Simulation summary

## ordered Hf<sub>0.5</sub>Zr<sub>0.5</sub>O<sub>2</sub> (space group Pc), (V<sub>O</sub>–V<sub>O</sub>) defect complex, an ordered alloy, in its lowest form at each charge
hybrid DFT (HSE06) results
remark: the pair may not be bound; its two charges lie on unlike sites or axes; not checked against measurements
(4+/2+) thermodynamic transition level above the valence band edge: 3.71 eV

## beta-silicon nitride, point defect Zr<sub>Si</sub>, net spin 1 μB at charge -1 and 0 μB at charge -2
DFT (r2SCAN) results
remark: this method missed its lab check
(−/2−) thermodynamic transition level above the valence band edge: 4.51 eV
(−/2−) thermodynamic transition level below the conduction band edge: 0.48 eV

## hexagonal lanthana, vanadium dopant on a La site
r²SCAN with HSE06 band edges results
remark: less sure for a partly filled d or f shell; r2SCAN misplaces the host's 4f levels; the host's gap may be too narrow; this method missed its lab check
(−/2−) thermodynamic transition level above the valence band edge: 4.63 eV
(−/2−) thermodynamic transition level below the conduction band edge: 0.65 eV

## m-zirconium dioxide, point defect V<sub>O</sub>, on the O site with 4 Zr neighbours at a mean 2.21 Å, net spin 0 μB at charge 0 and 1 μB at charge -1
DFT (r2SCAN) results
remark: this method missed its lab check
acceptor ionization energy (0/−): 4.14 eV
(0/−) thermodynamic transition level below the conduction band edge: 0.01 eV

## H_ad on free-standing ML SnO
r²SCAN+rVV10 + spin-orbit coupling results
remark: such values missed their lab check
(+/−) thermodynamic transition level above the valence band edge: 1.77 eV
(+/−) thermodynamic transition level below the conduction band edge: 1.64 eV
position of the +1/-1 defect transition level relative to E<sub>vac</sub>: -4.09 eV

## wurtzite aluminum nitride (space group P6<sub>3</sub>mc), (Zr<sub>Al</sub>–V<sub>N</sub>) defect complex, in its lowest form at each charge
DFT (r2SCAN) results
remark: not checked against measurements
acceptor ionization energy (0/−): 3.69 eV
d(E<sub>T</sub> − E<sub>V</sub>)/dp, 0/-1 level: 6 meV/GPa
pressure dependence of the (0/-1) level depth below E<sub>C</sub>, d(E<sub>C</sub> − E<sub>T</sub>)/dP: 36 meV/GPa

## YAG (yttrium aluminum garnet) (space group Ia-3d), point defect Cu<sub>i</sub>
r²SCAN with HSE06 band edges + a polaron self-interaction correction results
remark: a lower state may be missing; less sure for a partly filled d or f shell; the host's gap may be too narrow
(+/0) thermodynamic transition level above the valence band edge: 5.63 eV
donor ionization energy (+/0): 0.62 eV

## C_Se point defect in suspended monolayer 1T-SnSe<sub>2</sub>
r²SCAN+rVV10 + spin-orbit coupling results
remark: the same atoms are lower as another defect; such values missed their lab check
(2+/+) thermodynamic transition level above the valence band edge: -0.13 eV
(2+/+) thermodynamic transition level below the conduction band edge: 1.21 eV
position of the +2/+1 defect transition level relative to E<sub>vac</sub>: -6.43 eV
(+/0) thermodynamic transition level above the valence band edge: 0.59 eV
donor ionization energy (+/0): 0.49 eV
position of the +1/0 defect transition level relative to E<sub>vac</sub>: -5.70 eV